When the reaction O-H* + MoCl5 → O-MoCl4* + HCl at a full inhibitor layer of butyltrihydroxysilane (bound by Si(nBu)(OH)3 + H* → SiC4H11O2* + H2O; 2.8 per nm²), less one molecule per cell, on amorphous SiO<sub>2</sub> with 4.1 OH/nm² (at a gas pressure of 10 Pa, in a 1.45 nm² simulation cell) is calculated with transition-state theory on HSE06-D3(BJ)//r²SCAN+rVV10 (remark: not checked against measurements; one patch of a glass that a learned potential made; the slab has a lower form; with estimated vibrations), the log10(r<sub>net</sub> / s⁻¹) per site at 250 °C, competing reactions neglected is 0.4, the log10(r<sub>net</sub> / s⁻¹) per site at 400 °C, competing reactions neglected is 0.0 and the log10(r<sub>net</sub> / s⁻¹) per site at 550 °C, competing reactions neglected is -0.3.
When the reaction [C5H9O2]* + Ru(EtCp)2 → EtCp* + [C5H9O2]Ru(EtCp) (Ru(EtCp)2 = bis(ethylcyclopentadienyl)ruthenium) at a full inhibitor layer of pivalic acid (bound by tBuCOOH + NH2* → C5H9O2* + NH3; 3.4 per nm²), less one molecule per cell, on amorphous Si<sub>3</sub>N<sub>4</sub> surface with 4.3 NH<sub>2</sub> nm⁻² and 4.3 NH nm⁻² (at a gas pressure of 10 Pa, in a 1.16 nm² simulation cell) is calculated with transition-state theory on optB88-vdW//r²SCAN+rVV10 (remark: not checked against measurements; from a constrained structure, not a true saddle; its edge-sharing tetrahedra may be unusually reactive; one patch of a glass that a learned potential made; the final products' energy is unknown; the slab has a lower form; with estimated vibrations), the log10(r<sub>net</sub> / s⁻¹) per site at 150 °C, competing reactions neglected is -62.9, the log10(r<sub>net</sub> / s⁻¹) per site at 250 °C, competing reactions neglected is -51.1 and the log10(r<sub>net</sub> / s⁻¹) per site at 350 °C, competing reactions neglected is -43.1.